Calculations on monoclinic RuSbP in P21/c with r2SCAN yield a number of 3p electrons per phosphorus atom in filled states of 3.4 and a P 3p-band center vs. EF (occupied states) of -3.67 eV.
Calculations on orthorhombic Bi2Ga2Y5 in Cmce with r²SCAN+rVV10 yield a number of 4d electrons per yttrium atom in filled states of 2.0, an Y 4d-band center vs. EF (occupied states) of -2.08 eV, a number of 4s electrons per gallium atom in filled states of 1.1, a Ga 4s-band center vs. EF (occupied states) of -6.33 eV, a number of 4p electrons per gallium atom in filled states of 2.6 and a Ga 4p-band center vs. EF (occupied states) of -1.69 eV.
With r²SCAN+rVV10, we obtain for triclinic C9H11IO3 in P-1 a number of 2p electrons per carbon atom in filled states of 2.7, a mean energy of the filled carbon 2p states measured from the valence band edge of -4.87 eV, a number of 1s electrons per hydrogen atom in filled states of 0.7, a mean energy of the filled hydrogen 1s states measured from the valence band edge of -5.19 eV, a number of 2p electrons per oxygen atom in filled states of 4.5 and a mean energy of the filled oxygen 2p states measured from the valence band edge of -4.20 eV.
With r2SCAN, we obtain for Mg2MnAu8 in C2/m a number of 3d electrons per manganese atom in filled states of 5.4, a Mn 3d-band center vs. EF (occupied states) of -3.59 eV, a number of 5d electrons per gold atom in filled states of 9.8 and an Au 5d-band center vs. EF (occupied states) of -4.74 eV.
Calculations on cubic Al in Fm-3m with r2SCAN yield a number of 3p electrons per aluminum atom in filled states of 2.1 and an Al 3p-band center vs. EF (occupied states) of -4.54 eV.
Calculations on monoclinic ZnCdKBr5 in C2/c with r²SCAN+rVV10 yield a number of 3p electrons per potassium atom in filled states of 6.0, a mean energy of the filled potassium 3p states measured from the valence band edge of -11.81 eV, a number of 4d electrons per cadmium atom in filled states of 10, a mean energy of the filled cadmium 4d states measured from the valence band edge of -7.04 eV, a number of 3d electrons per zinc atom in filled states of 10 and a mean energy of the filled zinc 3d states measured from the valence band edge of -5.34 eV.
With r2SCAN, we obtain for tetragonal KBC4N4 in I41/a a number of 3p electrons per potassium atom in filled states of 6.0, a mean energy of the filled potassium 3p states measured from the valence band edge of -9.52 eV, a number of 2p electrons per boron atom in filled states of 2.3, a mean energy of the filled boron 2p states measured from the valence band edge of -4.58 eV, a number of 2p electrons per carbon atom in filled states of 2.5 and a mean energy of the filled carbon 2p states measured from the valence band edge of -1.87 eV.
With r²SCAN+U+rVV10, we obtain for tetragonal VRb2Cl4F in P4/mmm a number of 2p electrons per fluorine atom in filled states of 5.6 and a mean energy of the filled fluorine 2p states measured from the valence band edge of -4.98 eV.
With r²SCAN+rVV10, we obtain for trigonal ThInKBr6 in P-31c a number of 5f electrons per thorium atom in filled states of 0.6, a mean energy of the filled thorium 5f states measured from the valence band edge of -1.78 eV, a number of 4p electrons per bromine atom in filled states of 5.4 and a mean energy of the filled bromine 4p states measured from the valence band edge of -2.09 eV.
With r2SCAN, we obtain for tetragonal Ti8CN4 in P-4m2 a number of 3d electrons per titanium atom in filled states of 2.7, a Ti 3d-band center vs. EF (occupied states) of -2.56 eV, a number of 2p electrons per carbon atom in filled states of 3.4, a C 2p-band center vs. EF (occupied states) of -3.64 eV, a number of 2p electrons per nitrogen atom in filled states of 4.2 and a N 2p-band center vs. EF (occupied states) of -5.42 eV.
Calculations on rhombohedral Pt6Ba2BAs in R-3m with r2SCAN yield a number of 5p electrons per barium atom in filled states of 6.0, a Ba 5p-band center vs. EF (occupied states) of -13.23 eV, a number of 5d electrons per platinum atom in filled states of 9.0, a Pt 5d-band center vs. EF (occupied states) of -3.23 eV, a number of 2p electrons per boron atom in filled states of 2.7 and a B 2p-band center vs. EF (occupied states) of -4.42 eV.
Calculations on triclinic Au4Ag5Sb in P-1 with r2SCAN yield a number of 5p electrons per antimony atom in filled states of 3.7 and a Sb 5p-band center vs. EF (occupied states) of -4.08 eV.
With r2SCAN, we obtain for LaPd4In6 in P-6m2 a number of 5s electrons per indium atom in filled states of 1.1, an In 5s-band center vs. EF (occupied states) of -5.78 eV, a number of 5p electrons per indium atom in filled states of 2.0 and an In 5p-band center vs. EF (occupied states) of -3.31 eV.
Calculations on tetragonal PdIrCo2 in P4/mmm with r2SCAN yield a number of 3d electrons per cobalt atom in filled states of 7.6, a Co 3d-band center vs. EF (occupied states) of -2.96 eV, a number of 5d electrons per iridium atom in filled states of 8.1, an Ir 5d-band center vs. EF (occupied states) of -3.40 eV, a number of 4d electrons per palladium atom in filled states of 9.3 and a Pd 4d-band center vs. EF (occupied states) of -3.35 eV.
With r2SCAN, we obtain for hexagonal Nb3CrSe6 in P6322 a number of 3d electrons per chromium atom in filled states of 4.8, a Cr 3d-band center vs. EF (occupied states) of -2.86 eV, a number of 4d electrons per niobium atom in filled states of 4.2, a Nb 4d-band center vs. EF (occupied states) of -2.98 eV, a number of 4p electrons per selenium atom in filled states of 4.4 and a Se 4p-band center vs. EF (occupied states) of -3.98 eV.
Calculations on orthorhombic PdLa2Si3 in Imm2 with r2SCAN yield a number of 3p electrons per silicon atom in filled states of 2.9 and a Si 3p-band center vs. EF (occupied states) of -3.01 eV.